We ran r2SCAN on parkerite-type Ni$_{3}$Bi$_{2}$Se$_{2}$ and found that its formation energy is -0.23 eV per atom.
We ran r2SCAN on triclinic Rb$_{2}$InCrI$_{6}$ (space group P$\bar{1}$) and found that its max. atomic moment is 3.32 Bohr magnetons, its magnetisation μ$_{0M}$ is 0.00 T and its lowest energy among non-FM spin configurations, referenced to FM is -35 meV per magnetic atom.
We ran r2SCAN on orthorhombic Li$_{3}$H$_{2}$F (space group Cmcm) and found that its optical permittivity ε$_{opt}$ is 2.66, its lowest optical phonon frequency at Γ is 91 cm^-1, its maximum zone-center phonon frequency with LO-TO splitting is 1181 cm^-1 and its average frequency of the IR-active modes is 326 cm^-1.
When monoclinic K$_{2}$ZrO$_{3}$ (space group C2/m) is calculated with r2SCAN, the magnetic moment is 0.00 μB per atom.
When monoclinic Ba$_{2}$Ti$_{2}$SiO$_{8}$ (space group Pc) is calculated with r²SCAN, static, by perturbation theory, the powder d$_{eff}$ in the static limit is 4.73 pm/V and the maximum static nonlinear optical coefficient d over all directions for parallel polarisations is 6.60 pm/V.
When NaSbF6 (space group Fm-3m) is calculated with HSE06, the theoretical minimum direct energy gap is 7.74 eV.
We ran r²SCAN+rVV10 on trigonal Ba$_{2}$MnCd$_{3}$Sb$_{4}$ (space group P3m1) and found that its density ρ is 6.06 g/cm³, its energy above the convex hull of competing phases is 26 meV per atom and its cohesive energy is 2.98 eV per atom.
We ran r2SCAN on orthorhombic ScMn$_{2}$B$_{4}$ (space group Immm) and found that its theoretical E$_{gap}$ is 0.00 eV.